{"formula": "SnTeS4", "sg": "Pmn21", "case": "sheet, 4 layers", "xc": "TASK", "directionally averaged hole effective mass (harmonic mean) [m0]": 0.608}
{"formula": "tin zirconium molybdenum sulfide SnZr₂MoS₈", "sg": "C2/m, No. 12", "case": "neutral sulfur vacancy (next to 1 Sn and 2 Zr), 24-atom supercell, referenced to the pure elements", "xc": "PBEsol", "formation enthalpy [eV]": 1.75}
{"formula": "Ag₁₂InAl₃ intermetallic", "sg": "P4/mmm, No. 123", "case": "neutral silver vacancy (site 4 of 5), supercell size: 32 atoms", "xc": "r2SCAN", "DOS within ~0.4 eV of EF [states/eV per atom]": 0.313}
{"formula": "La₂Ni₂FeRuAl₄", "sg": "P4̄m2, No. 115", "xc": "PBEsol", "magnetic moment [μ_B/atom]": 0.14}